Simulation summary

CdZn3S3Se [R3m]; SevenNet-0 (machine-learned potential); volume 22.5 Å³/atom
NaYS2 [P-3m1]; PET-OMAD-S (machine-learned potential); energy of formation -1.85 eV/atom
In2MnZnF6 [Fm-3m], (110) biaxial strain, ε = +2%; DFT (PBEsol); largest spin moment on one atom 4.330 μB; energy relative to the unstrained cell 3.399 meV/atom; mean in-plane stress, positive in tension 1.862 GPa
Ta2W2Ag [I4/mmm]; vdW-DF2 (remark: doubtful: it relaxed to a cell whose proportions differ from the given one's by over 8%); calculated band gap 0.00 eV
Ca3MgPAsI2 [Pm]; r2SCAN+rVV10; energy of formation -1.58 eV/atom
Ga3NPSb [P3m1], at 6 GPa; r2SCAN meta-GGA; lattice constant a 3.691 Å; lattice constant c 9.405 Å; density 5.624 g/cm³; mean distance to the nearest neighbour 2.177 Å; shortest distance from Ga to its first shell of neighbours 1.931 Å; longest distance from Ga to its first shell of neighbours 2.494 Å
AgCuCdSiSe4 [I-4], uniaxial strain ∥ [110]: +2.4%; SevenNet-0 (machine-learned potential); energy relative to the unstrained cell 1.805 meV/atom; uniaxial stress, positive in tension 0.977 GPa
ZrS [P4/nmm], -0.8% biaxial strain in the (110) plane; HSE12s; calculated band gap 0.00 eV; vs observed: unstrained ZrS (NaCl type, Fm-3m): band gap = 0 eV (a metal, no gap)